Calculated properties

formula & symmetry & case & functional & remark & result \\
\hline
FeCuGe & Cmcm & - & HSE06 & - & total magnetic moment per atom 0.00 μB per atom \\
TlRuCrO$_6$ & P312 & - & r2SCAN & - & formation energy per atom -1.33 eV atom⁻¹ \\
Cd$_2$Be$_4$Se$_3$Te$_3$ & P3m1 & - & HSE06 & - & calculated electronic band gap 1.28 eV \\
SrCaPd$_2$O$_6$ & Amm2 & -2.4% strain along the [010] axis, no transverse cell relaxation & r2SCAN & doubtful & effective mass of electrons 1.40 mₑ \\
Cu$_2$CoAl$_2$ & I4/mmm & - & r2SCAN & - & total magnetic moment per atom 0.31 μB per atom \\
rutile NiF2 & P42/mnm & - & BLYP & - & total magnetic moment per atom 0.00 μB per atom \\
LaBiCu$_2$O$_4$ & P$\bar{3}$m1 & - & SevenNet-l3i5 (machine-learned potential) & - & volume 18.0 Å3/atom \\
MgCdPt$_3$Si & R3m & - & LDA & doubtful: it includes the strain energy of another functional's geometry & formation energy per atom -0.68 eV atom⁻¹ \\